Computed values

1. monoclinic cesium scandium gold telluride CsSc3Au2Te6 (C2/m), -0.75% [010] uniaxial strain: DFT (LDA) strain energy per atom 0.280 meV per atom, stress along the uniaxial loading direction (positive for tension) -0.387 GPa
2. tetragonal In3P2As (I-4m2): DFT (r2SCAN) modulus of rigidity (Hill average) 32.64 GPa, Hill Young's modulus EH 83.81 GPa, elastic stiffness c11 115.2 GPa, elastic stiffness c12 27.61 GPa, elastic stiffness c13 50.66 GPa
3. rhombohedral ordered In0.5Al0.5Bi (R3m), fixed InAlSb2 cell: PBE+D3 K0 57 GPa
4. BiSbSeTe2, sheet: DFT (r2SCAN) ionisation energy 5.33 eV
5. AlBNAs (R3m), -2.25% biaxial strain in the (0001) plane: DFT-PBEsol a 3.178 Å, c-axis length 16.38 Å, density 4.408 g cm⁻³, average nearest-neighbor distance 1.773 Å, distance from nitrogen to the closest atom in its first coordination shell 1.577 Å, largest N–ligand distance in the first coordination shell 1.577 Å
6. rhombohedral sodium tantalum niobium oxide Na2TaNbO6 (R3), biaxial ε∥ = -1%, (0001) plane: CHGNet 0.3.0 (machine-learned potential) V/N 12.3 A^3/atom
7. La2ScAlO6 (P-6m2): DFT-PBEsol V/N 14.1 A^3/atom
8. Sn4S3Se5 (Cm): SevenNet-l3i5+D3(BJ) (machine-learned potential) softest optical mode frequency at q = 0 (negative if unstable) 25.27 cm-1
9. orthorhombic barium titanium oxide BaTiO3 (Amm2), biaxial ε∥ = -2%, (001) plane: DFT-PBE theoretical Eg (direct) 2.798 eV; vs lab value: unstrained BaTiO3 (tetragonal, P4mm): smallest direct gap 3.13 eV (single crystal, 298 K, from k^2 extrapolation, optical absorption edge)
10. CdHg2ZnTe4 (Pmm2): LAK theoretical band gap Eg 0.44 eV
11. Ge2ZnO3 (P4mm), on the lattice of Sn2ZnO3: rev-vdW-DF2 harmonic mean of the directional hole effective masses 0.884 m0
12. trigonal ordered Cd0.5Zn0.5O (P3m1), biaxial ε∥ = -0.75%, (10-10) plane: revPBE+D3 V/N 14.7 A^3/atom